Calculated properties

Within harmonic transition-state theory on r2SCAN+rVV10//rev-vdW-DF2, the reaction Sc(MeCp)3* → Sc(MeCp)2* + (MeCp)* on Al/Sc-terminated Al3Sc(111) precovered with 6.9 CH3 per nm² (2.03 nm² cell) (remark: the same calculation in rev-vdW-DF2 missed its lab check on clean surfaces' barriers; only an estimate, as no saddle converged; may be too fast, as any rise to the separated fragments isn't counted) is found to have a 200 °C forward rate constant, log10(k/s⁻¹) of -8.5, a 300 °C forward rate constant, log10(k/s⁻¹) of -4.8, a 400 °C forward rate constant, log10(k/s⁻¹) of -2.2 and a log10 of the reactive sticking coefficient at 300 °C, neglecting site blocking by the layer of -18.6.